Calculated properties

compound & case & method & remark & result \\
\hline
SiMe2Cl2 adsorbed on fluorinated α-Al2O3(0001), with 15.3 bridging F per nm² & coverage 0.73 per nm², intact & ωB97M-V//r2SCAN+rVV10 & not checked against measurements & adsorption energy (negative if bound) -0.36 eV \\
bare non-crystalline InGaZnO$_{4}$ & surface Zn atom (bonded to 3 O, and to O of the adsorbate; 1.6 Å below the adsorbate-free surface's top heavy atom) beside reacted HCOOH (split into CHO2 (on In and Zn) and H (on O)), areal coverage of 0.86 per square nanometer & r2SCAN on r2SCAN+rVV10 geometries & one small patch, and a learned potential made the glass; other products may be lower & Bader charge of Zn (ground state) 1.33 e; Bader charge of Zn (with the core hole, counting its charge) 1.92 e \\
perovskite-phase SrTiO$_{3}$ with La occupying 1 of the Sr sites and Al occupying 1 of the Ti sites in 8 formula units & single quasirandom supercell with P1 symmetry at zero stress, pseudocubic axes a, b, c from shortest to longest & r2SCAN+rVV10 & not checked against measurements; omits the quantum motion that keeps real SrTiO3 non-polar; includes local shifts around the defects & mean polar displacement of Ti along a 0.000 Å; mean polar displacement of Ti along b 0.005 Å; mean polar displacement of Ti along c 0.007 Å \\
SiO$_{2}$ in non-crystalline form & one Ne atom & rev-vdW-DF2 on r2SCAN+rVV10 geometries & not checked against measurements; a learned potential made the glass & solution energy at the lowest site (from the free gas, negative if bound, median over 5 cells) -0.10 eV \\